First-principles data

PBEsol gives a (11-20) slab of BaRhCu2 (thickness ≈ 8 Å, indices referred to the ordered cell) a DOS within ~0.2 eV of EF of 0.547 states/eV per atom.
r²SCAN predicts that Pb replacing In (11-fold site) in Sc3Ni2In4 (space group P-6) (1 in every 12 substituted) has a DOS within ~0.4 eV of EF of 0.363 states/eV per atom.
HSE06 predicts that Ru substituting for Hf in cotunnite HfO2 (space group Pnma) (1 in 8) (remark: doubtful) has a substitution energy E_sub of 9.0 eV.
LDA gives Zr3SSe4Te (space group P3m1) (remark: doubtful: the average over energy may be far from the value at the Fermi level itself, and can even change the other way) a DOS within ~0.4 eV of EF of 0.184 states/eV per atom.
HSE12s gives a neutral vacant Mg site (site 1 of 3) in Mg3ZrIr4 (space group P4/mmm) (cell size N_atoms = 32) a DOS within ~0.4 eV of EF of 0.336 states/eV per atom.
PBEsol gives a (100) slab of Ta7Mo (thickness ≈ 9 Å, indexed as {110} in the underlying cubic cell, Mn substituted for the outermost Mo) a mean nearest-neighbour distance of 2.667 angstrom, a geometric thickness (center to center of the outermost atoms) of 6.883 angstrom and a substituent–host nearest-neighbor distance in the film of 2.482 angstrom.
PBEsol gives the (110) surface of Ni4ZnAl3 (space group P4/mmm) (10.1 Å film) a DOS within ~0.2 eV of EF of 0.567 states/eV per atom.
PBEsol predicts that La3As2S (space group P-3m1) has an E_form of -1.8 eV atom⁻¹.
HSEsol predicts that a (10-10) film of Sc6Zr2Ag (about 15 Å thick (on the ordered crystal's own axes)) has a calculated band gap of 0.0 eV.
r²SCAN predicts that S substituting for Br in a sheet of RhBr3 (1 in 24) (remark: doubtful) has an IP of 6.4 eV.
MEAM (force field) gives Mn5Fe (space group P-6m2) a mean atomic volume of 12 A^3/atom.
r²SCAN predicts that a neutral Si antisite on the Ge site in Nb2Ni2GeSi (space group P4mm) (cell size N_atoms = 24) has a mean radial shift ⟨Δr⟩ of the defect's first neighbours (negative if inward) of -0.033 angstrom and a maximum host-atom displacement Δr_max of 0.047 angstrom.
MACE-MPA-0 (machine-learned potential) predicts that SrCa2Pd2 (space group P4/mbm) has a B0 of 35 GPa.
r²SCAN predicts that Ba3Zn2Sn2 (space group C2/m) has a unit cell dimension a of 12.63 angstrom, a lattice constant b of 5.093 angstrom and a c of 8.254 angstrom.
HSE12+SOC predicts that a (0001)-oriented Rh3Al4 surface (space group R-3m) (thickness t = 6.7 Å) has a work function φ of 4.2 eV.
PBEsol+SOC gives a (001)-oriented UCrO4 surface (space group P21/c) (thickness t = 10.7 Å) a net spin moment of 0.6 μB/atom.
HSE12s predicts that Ti8C3P2N3 (space group P-3m1) has a DOS within ~0.4 eV of EF of 0.244 states/eV per atom.
BEEF-vdW predicts that Cu3AgBi2O6 (space group P21/c) (remark: doubtful: it includes the strain energy of another functional's geometry) has an E_mix (ref. Ag2BiO3 and Cu2BiO3, both Pc) of -3.722 meV atom⁻¹.
HSE06 gives Nb3Hg2 (space group I4/mmm) a DOS within ~0.4 eV of EF of 0.419 states/eV per atom.
r²SCAN gives Cr replacing Ge in CuInGeO4 (space group Cc) (1 in every 4 substituted) a calculated largest energy gap near the Fermi level of 0.469 eV and a calculated gap between the highest occupied and lowest unoccupied levels of 0.469 eV.
MS-PBEl predicts that TaNb2VN4 (space group P-6m2) (remark: doubtful: the average over energy may be far from the value at the Fermi level itself, and can even change the other way) has a DOS within ~0.4 eV of EF of 0.151 states/eV per atom.
HSE06 predicts that a (11-20)-oriented NaBeSb surface (space group P63/mmc) (thickness t = 4.1 Å) has a surface energy of 0.7 J/m^2.
r²SCAN+rVV10 predicts that a neutral Ni interstitial in ZrNiSi (space group Pnma) (24-atom cell, from the pure elements) has an E_form of 2.3 eV.
AM05 predicts that the (010) surface of In4GaP4As (space group Imm2) (8.2 Å film) (remark: doubtful: it includes the strain energy of another functional's geometry) has a surface energy of 0.6 J/m^2.